Calculated properties

transition-state theory on r2SCAN+rVV10 run on NH₂/OH/NH-terminated amorphous Si₂N₂O (1.7, 3.4 and 3.4 groups/nm², respectively), reaction O-H* + PCl3 → O-PCl2* + HCl, at a gas pressure of 10 Pa, in a 1.18 nm² simulation cell (remark: this method missed its lab check on sticking probabilities; its edge-sharing tetrahedra may be unusually reactive; one patch of a glass that a learned potential made; the adsorbed by-product has given its proton to another atom; the slab has a lower form; with estimated vibrations) finished: base-10 logarithm of the per-site net rate in s⁻¹ at 150 °C, assuming no competing reactions = -7.5, base-10 logarithm of the per-site net rate in s⁻¹ at 250 °C, assuming no competing reactions = -6.3, base-10 logarithm of the per-site net rate in s⁻¹ at 350 °C, assuming no competing reactions = -5.4, base-10 logarithm of the per-site net rate in s⁻¹ at 450 °C, assuming no competing reactions = -4.8
DLPNO-CCSD(T)/CBS//B3LYP-D4 plus ωB97M-V/SMD solvation run on the aqueous cleavage of the Si-N bond of Si(OH)3-NH2 (a cluster model of silicon nitride) by water (helped by NH4⁺), 3 further explicit waters, etchant at 1 mol/L, associative path (remark: this method missed its lab check) finished: complexation free energy at 25 °C (reactant complex minus separated reactants) = 27.6 kJ mol⁻¹, Gibbs energy of activation for TS1 measured from the separated reactants (Si-O formation and H transfer, 25 °C) = 44.4 kJ mol⁻¹, free energy of intermediate 1 (adduct) at 25 °C with respect to the separated reactants = 34.3 kJ mol⁻¹, Gibbs free energy of TS2 (2 H transfers) relative to the separated reactants at 25 °C = 39.1 kJ mol⁻¹, free energy of intermediate 2 (an adduct) with respect to the isolated reactants at 25 °C = -0.3 kJ mol⁻¹, G_rel of the 3rd TS (Si-N bond-breaking step, T = 25 °C, zero at isolated reactants) = 13.7 kJ mol⁻¹
rev-vdW-DF2 run on Mg in place of one Si atom 1.4 Å below the Si-terminated NiSi2(111) surface finished: Mg z-coordinate relative to the top atoms of the clean slab (positive towards vacuum) = -1.44 angstrom, displacement Δr of Mg from its nominal lattice site = 0.00 angstrom, distance between Mg and the closest Ni atom = 2.44 angstrom, distance between Mg and the closest Si atom = 2.67 angstrom, atoms-in-molecules (AIM) charge of magnesium = 1.49 e, largest atomic displacement in the host lattice = 0.14 angstrom
PBEsol ΔSCF on r2SCAN+rVV10 geometries run on gaseous bis(acetylacetonato)palladium (Pd(acac)2), Pd atom (bonded to 4 O), isolated gas-phase molecule (remark: its lab check passed, but lacked some of these elements; its calibration, in a metal, may not carry over; less sure for a transition metal in a compound) finished: EB(Pd 3d5/2) (E_vac = 0, calibrated to one experimental line) = 342.92 eV